Crystal, Space group, Theory, Result
B2N4Sr3, Pm-3m, evGW0, theoretical VBM–CBM gap 3.9 eV
Bi3Na3S2Se4, P-3m1, r2SCAN+rVV10, net magnetization 0.0 μ_B/atom
(111)-oriented HoPt3 surface, Pm-3m, RPBE, RPBE adsorption energy of O 0.53 eV; CO adsorption energy (RPBE) -1.62 eV; ΔE(*O) − ΔE(*CO) (GGA-RPBE) 2.15 eV
B2Ba2O6Zn, C2/m, r2SCAN, G-modulus 31.7 GPa; elastic modulus (E) 84.6 GPa